{"compound": "scission of surface-bound COOH into surface-bound CO and OH on Pt(111)", "method": "optB88-vdW//rev-vdW-DF2", "remark": "the same calculation in rev-vdW-DF2 missed its lab check", "activation barrier relative to the adsorbed reactant [eV]": 0.54}
{"compound": "CH2CNHCH2(ads) → CH2CNHCH(ads) + H(ads) on the Rh(111) surface", "method": "rev-vdW-DF2", "remark": "this method missed its lab check", "activation barrier relative to the adsorbed reactant [eV]": 0.70}
{"compound": "the reaction Si(CH3)2(N(C(CH3)(NCH(CH3)2))(CH(CH3)2))* → Si(CH3)(N(C(CH3)(NCH(CH3)2))(CH(CH3)2))* + CH3* on Cu(111)", "method": "r2SCAN+rVV10//rev-vdW-DF2", "remark": "the same calculation in rev-vdW-DF2 missed its lab check; a lower path, on which other bonds change too, may exist; the barrier may be too low, as DFT didn't follow the whole path", "activation barrier relative to the adsorbed reactant [eV]": 1.46}
{"compound": "reaction Ni(iPr-dad)2* → Ni(iPr-dad)* + iPr-dad* on Ni/Si-terminated NiSi(111)", "system": "iPr-dad: 1,4-diisopropyl-1,4-diazabutadiene", "method": "optB88-vdW//rev-vdW-DF2", "remark": "the same calculation in rev-vdW-DF2 missed its lab check; the path may rise further; only an estimate, as no saddle converged", "activation barrier relative to the adsorbed reactant [eV]": 0.36, "transition-state energy referenced to the vapour-phase reactant [eV]": -1.70}